Calculations on Pb3HgRu4O14 in Pmna with r²SCAN yield an enthalpy of formation of -1.14 eV atom⁻¹.
Calculations on La2NiSi in Pmmn with r²SCAN yield an enthalpy of formation of -0.62 eV atom⁻¹.
Calculations on monoclinic LaOSe in #14 with HSE yield an enthalpy of formation of -2.67 eV atom⁻¹.
With r2SCAN+rVV10, we obtain for orthorhombic BaB2O4 (BBO) in #41 an enthalpy of formation of -2.91 eV atom⁻¹.
With r²SCAN, we obtain for monoclinic BN3Ti6 in #11 an enthalpy of formation of -1.37 eV atom⁻¹.
Calculations on tetragonal CN4Zr5 in #87 with r²SCAN yield an enthalpy of formation of -1.78 eV atom⁻¹.
With r2SCAN+rVV10, we obtain for hexagonal EuHg7P16 in #187 an enthalpy of formation of -0.04 eV atom⁻¹.
With r²SCAN, we obtain for diamond-cubic Ge in Fd-3m an enthalpy of formation of 0.00 eV atom⁻¹.